Task: estimate the LAK on r2SCAN geometries result for an O atom (bonded to 3 In and 1 Ga; 2.73 Å from the defect) at an O vacancy holding two H (charge +2; as one H on metal and a hydroxyl; the missing O was bonded to 3 In and 1 Ga; nearest metals Ga at 2.0 Å, In at 2.1 Å, In at 2.2 Å, In at 2.4 Å and In at 3.6 Å) in a-In-Ga-O (cation ratio In:Ga = 3:1) (remark: such values missed their lab check; a learned potential made the glass).
Answer: electric quadrupole coupling constant C_Q of the O-17 nucleus -2.46 MHz

Task: estimate the r2SCAN meta-GGA result for an O atom (bonded to 3 Ga; 3.29 Å from the defect) at an O vacancy holding one H (charge -1; as H on metal; the missing O was bonded to 3 Ga; nearest metals Ga at 1.4 Å, Ga at 1.7 Å, Ga at 2.1 Å, Ga at 3.1 Å and Ga at 3.5 Å) in amorphous Ga2O3 (remark: such values missed their lab check; a learned potential made the glass; metals trap two of the electrons).
Answer: electric quadrupole coupling constant C_Q of the O-17 nucleus 5.15 MHz and electric field gradient asymmetry parameter 0.54

Task: estimate the HSE06 on r2SCAN geometries result for an O atom (bonded to 4 Zn at 1.93 to 2.08 Å) in a-Ga-Zn-O (cation ratio Ga:Zn = 1:5) (defect-free, quenched sample 6) (remark: such values missed their lab check; a learned potential made the glass).
Answer: electric quadrupole coupling constant C_Q of the O-17 nucleus -1.96 MHz

Task: estimate the LAK on r2SCAN geometries result for an O atom (bonded to 2 Ga and 1 Zn; 2.71 Å from the defect) at an O vacancy holding one H (charge +1; as H on metal; the missing O was bonded to 2 Ga and 1 Zn; nearest metals Ga at 1.5 Å, Ga at 2.1 Å, Zn at 2.3 Å, Ga at 3.3 Å and Ga at 3.4 Å) in amorphous Ga-Zn oxide (Ga:Zn = 1:1) (remark: such values missed their lab check; a learned potential made the glass).
Answer: electric quadrupole coupling constant C_Q of the O-17 nucleus 4.13 MHz